hexagonal ScPd2Zn3 in P6/mmm | r²SCAN | absorption cross section per unit volume of a small sphere in water from 400 to 700 nm 21 μm²/μm³ | absorption cross section per unit volume of a small sphere in water from 700 to 1350 nm 5.0 μm²/μm³